Task: estimate the CCSD(T)//PBE0-D3(BJ) result for the gas-phase reaction BH2I → BH + HI (remark: not checked against measurements; the saddle lies below the separated products).
Answer: H_TS − H_reactants at 298 K, single step 393.4 kJ/mol

Q: What does r²SCAN-D4//ωB97X-D3(BJ) give for the gas-phase oxidative-addition pathway from RhCl3 + HCl to RhHCl4 (remark: the same calculation in ωB97M-V missed its lab check on activation energies; a ground state's spin is unsure)?
A: The activation enthalpy at 298 K relative to the separated reactants on the triplet surface is 56.7 kJ/mol.

Q: What does PW6B95-D3(BJ)//ωB97X-D3(BJ) give for the gas-phase reaction Hf(MeCp)2(CH3)2 + HOSiH2OSiH2OH → Hf(OSiH2OSiH2OH)(MeCp)(CH3)2 + MeCpH (second reactant: a molecular model of a pair of neighbouring silanols; surface modeled: silica; MeCpH: 1-methylcyclopentadiene) (remark: not checked against measurements; a proton relay through the neighboring OH wasn't searched, and can be far lower; another of the model's groups binds in the highest saddle, which may lie too low; part of the path wasn't followed, so the barrier may be higher)?
A: The enthalpic barrier at 298 K from infinitely separated reactants along the singlet reaction path is 49.2 kJ/mol.

Q: What does CCSD(T)//PBE0-D3(BJ) give for the gas-phase reaction Zn(OiPr)2 → ZnH(OiPr) + Me2CO (remark: not checked against measurements)?
A: The H_TS − H_reactants at 298 K, single step is 134.3 kJ/mol.

Task: estimate the ωB97M-V result for the gas-phase reaction InBr3 + HF → InFBr2 + HBr (remark: not checked against measurements; the saddle lies below the separated products; a lower saddle may have been missed; the barrier from the reactants' complex may be much higher).
Answer: enthalpy of activation at 298 K (one step, relative to separated reactants) 26.6 kJ/mol, one-step Gibbs activation energy at 298 K and 1 bar with respect to the free reactants 65 kJ/mol, one-step Gibbs activation energy at 500 K and 1 bar with respect to the free reactants 93 kJ/mol, one-step Gibbs activation energy at 700 K and 1 bar with respect to the free reactants 120 kJ/mol and entropy of the transition state relative to the separated reactants at 298 K and 1 bar, single step -130 J/(mol K)

Q: What does ωB97M(2)//PBE0-D3(BJ) give for the gas-phase reaction Rh(iPr-amd)(C2H4)2 + H2 → RhH(C2H4)2 + HiPr-amd (iPr-amd: N,N'-diisopropylacetamidinato) (remark: not checked against measurements; the saddle lies below the separated products; oxidative addition wasn't searched)?
A: The enthalpy of activation at 298 K (one step, relative to separated reactants) is 74.5 kJ/mol.

Q: What does RPBE//PBE0-D3(BJ) give for the gas-phase reaction AlH(CH3)Br → Al(CH3) + HBr (remark: the same calculation in ωB97M-V missed its lab check on main-group barriers; the saddle lies below the separated products)?
A: The transition-state enthalpy relative to reactants at 298 K, one step is 232.1 kJ/mol.

Task: estimate the ωB97M-V//PBE0-D3(BJ) result for the gas-phase reaction SeH(NMe2) → Se + HNMe2 (remark: not checked against measurements; the products need a change of spin).
Answer: H_TS − H_reactants at 298 K, single step 141.5 kJ/mol, single-step Gibbs free energy barrier at 298 K and 1 bar 143 kJ/mol, single-step Gibbs free energy barrier at 500 K and 1 bar 143 kJ/mol and single-step Gibbs free energy barrier at 700 K and 1 bar 145 kJ/mol

Q: What does CCSD(T)//ωB97X-D3(BJ) give for MoO2Br2 + AlH3 → MoH(O)2Br + AlH2Br (gas-phase ligand exchange) (remark: not checked against measurements; the saddle lies below the separated products; its basis overbinds saddles with such heavy atoms, so the barrier is probably too low)?
A: The enthalpic barrier at 298 K from infinitely separated reactants along the singlet reaction path is -65.4 kJ/mol.

Q: What does PBE0-D3(BJ)//ωB97X-D3(BJ) give for AlH(CH3)2 + SiH2Cl2 → AlH(CH3)Cl + SiH2ClCH3 (gas-phase ligand exchange) (remark: not checked against measurements)?
A: The enthalpic barrier at 298 K from infinitely separated reactants along the singlet reaction path is 51.1 kJ/mol.

Task: estimate the ωB97M(2)//PBE0-D3(BJ) result for the gas-phase reaction TaEtCl4 → TaHCl4 + C2H4 (remark: not checked against measurements; the saddle lies below the separated products).
Answer: H_TS − H_reactants at 298 K, single step 102.2 kJ/mol

Task: estimate the ωB97M-V result for the gas-phase reaction PH2Br → PH + HBr (remark: not checked against measurements; the products need a change of spin).
Answer: H_TS − H_reactants at 298 K, single step 289.8 kJ/mol, single-step Gibbs free energy barrier at 298 K and 1 bar 285 kJ/mol, single-step Gibbs free energy barrier at 500 K and 1 bar 281 kJ/mol, single-step Gibbs free energy barrier at 700 K and 1 bar 278 kJ/mol and single-step entropy of activation, ΔS‡, at 298 K and 1 bar 17 J/(mol K)

Task: estimate the ωB97M-V//ωB97X-D3(BJ) result for the gas-phase oxidative-addition pathway from RhCl(CO)2 + HI to RhHClI(CO)2 (remark: this method missed its lab check on activation energies).
Answer: enthalpic barrier at 298 K from infinitely separated reactants along the singlet reaction path -51.7 kJ/mol

Q: What does CCSD(T)//ωB97X-D3(BJ) give for the gas-phase proton-transfer reaction SiH(CH3)3 + HI → SiHI(CH3)2 + CH4 (remark: the same calculation in ωB97M-V missed its lab check on activation energies; its basis overbinds saddles with such heavy atoms, so the barrier is probably too low)?
A: The enthalpic barrier at 298 K from infinitely separated reactants along the singlet reaction path is 144.0 kJ/mol.

Task: estimate the PW6B95-D3(BJ)//ωB97X-D3(BJ) result for the gas-phase oxidative addition IrCp(CO) + CH4 → IrH(CH3)Cp(CO) (remark: the same calculation in ωB97M-V missed its lab check on activation energies; strong spin-orbit coupling is left out).
Answer: activation enthalpy at 298 K relative to the separated reactants on the triplet surface 144.0 kJ/mol

Q: What does PBE0-D3(BJ)//ωB97X-D3(BJ) give for the gas-phase reaction CH3C(O)OH + cyclo[OSiH2OSiH2OSiH2] → CH3C(O)OSiH2OSiH2OSiH2OH (second reactant: a molecular model of a siloxane ring of three Si; surface modeled: silica) (remark: not checked against measurements)?
A: The enthalpic barrier at 298 K from infinitely separated reactants along the singlet reaction path is 44.4 kJ/mol.

Q: What does r²SCAN-D4//PBE0-D3(BJ) give for the gas-phase reaction InCl2(NEtMe) → InHCl2 + MeN=CHMe (remark: not checked against measurements)?
A: The H_TS − H_reactants at 298 K, single step is 133.8 kJ/mol.

Q: What does ωB97M-V//ωB97X-D3(BJ) give for the gas-phase oxidative-addition pathway from RhCl(CO) + CH3OH to RhH(CH3O)Cl(CO) (remark: this method missed its lab check on activation energies)?
A: The enthalpic barrier at 298 K from infinitely separated reactants along the singlet reaction path is 49.7 kJ/mol.

Task: estimate the ωB97M-V//PBE0-D3(BJ) result for the gas-phase reaction Si(vinyl)F3 → SiHF3 + C2H2 (remark: not checked against measurements).
Answer: H_TS − H_reactants at 298 K, single step 374.9 kJ/mol, single-step Gibbs free energy barrier at 298 K and 1 bar 377 kJ/mol, single-step Gibbs free energy barrier at 500 K and 1 bar 377 kJ/mol and single-step Gibbs free energy barrier at 700 K and 1 bar 377 kJ/mol

Task: estimate the PBE0-D3(BJ)//ωB97X-D3(BJ) result for the gas-phase ligand exchange SiH3N(CH3)2 + Al(N(CH3)2)3 → SiH2(N(CH3)2)2 + AlH(N(CH3)2)2 (remark: not checked against measurements; the saddle lies below the separated products; a lower saddle may exist).
Answer: enthalpic barrier at 298 K from infinitely separated reactants along the singlet reaction path -13.2 kJ/mol

Q: What does ωB97M-V//ωB97X-D3(BJ) give for the gas-phase abstraction Ru(EtCp)(dmpd) + OH → Ru(cyclo[C(CH2CH2)CHCHCHCH])(dmpd) + H2O (dmpd: 2,4-dimethylpentadienyl) (remark: this method missed its lab check on activation energies)?
A: The enthalpy of activation at 298 K (doublet pathway, from separated reactants) is -18.2 kJ/mol.

Q: What does PBE0-D3(BJ)//ωB97X-D3(BJ) give for the gas-phase reaction MoH2Cp2 + Si(O)(OSiH3)2 → MoH(OSiH(OSiH3)2)Cp2 (second reactant: a molecular model of a silanone, which is an Si=O; surface modeled: silica) (remark: not checked against measurements)?
A: The enthalpic barrier at 298 K from infinitely separated reactants along the singlet reaction path is -36.4 kJ/mol.

Task: estimate the PBE0-D3(BJ)//ωB97M-V result for the gas-phase reaction NbHCl4 → NbCl3 + HCl (remark: not checked against measurements; the products need a change of spin).
Answer: H_TS − H_reactants at 298 K, single step 172.3 kJ/mol

Q: What does CCSD(T)//PBE0-D3(BJ) give for the gas-phase reaction SiCl3N(C(CH3)(NCH(CH3)2))(CH(CH3)2) → CH3CH(CH3)NC(CH3)NC(CH3)CH3 + SiHCl3 (remark: the same calculation in ωB97M-V missed its lab check on main-group barriers)?
A: The transition-state enthalpy relative to reactants at 298 K, one step is 229.2 kJ/mol.